Simulation summary

formula  space group  case  functional  remark  E_f [eV/atom]
TaTi2Fe3As3  Amm2  -  PET-OMat-S (machine-learned potential)  -  -0.54
Be2Zn2TeS3  Cm  -  HSE  doubtful: it includes the strain energy of another functional's geometry  -0.77
Sr2Si2S3O3  Fmmm  -  r²SCAN  -  -1.75
Pt4S3Se5  Pm  nanosheet, 1-layer  rVV10  -  -0.27
Te6As3P5  Pm  -  r2SCAN+D3(BJ)  doubtful: it includes the strain energy of another functional's geometry  0.17
Ta4SiSe8  F-43m  -  r²SCAN  -  -0.75
Ba2ZnO3  C2/c  -  r2SCAN+rVV10  -  -2.52
Ru4Al5Ge  Cmmm  -  GGA-PBEsol  -  -0.59
Au4In4TeSe7  Pm  -  HSE  -  -0.46
MgSn7O8  Amm2  -  rev-vdW-DF2  -  -1.57
Li2PbS2Se  Cmc21  -  r²SCAN  -  -0.87
Sn2Ge7Si3  Cm  -  r2SCAN+D3(BJ)-ATM  -  0.10
CoGaSn  Ima2  -  BEEF-vdW  -  -0.07
Al2TaNbO8  Cm  -  MS1  doubtful: it includes the strain energy of another functional's geometry  -3.02
BaIrGaO6  P312  -  GGA-PBEsol  -  -1.52
MgGeF4  P1  -  HSE  doubtful: it includes the strain energy of another functional's geometry  -2.86
Zr3S3Se2Te  P3m1  -  HSE06+D3(BJ)  -  -1.61
InGa4AsSb4  R3m  -  PET-OMat-S (machine-learned potential)  -  -0.14
PdAuSn4  P4/mmm  -  PET-OMAD-S (machine-learned potential)  -  -0.30
Al3InGe4O14  R-3m  -  r²SCAN  -  -2.11
HfTi2Se6  P-31c  -  rev-vdW-DF2  -  -1.21
MnGaSi  I4/mmm  -  HSE  doubtful: it includes the strain energy of another functional's geometry  0.28
Ti5Si3O  P63/mcm  -  r²SCAN  -  -1.32
Ta2CoAl3  P63/mmc  -  PET-OMat-S (machine-learned potential)  -  -0.40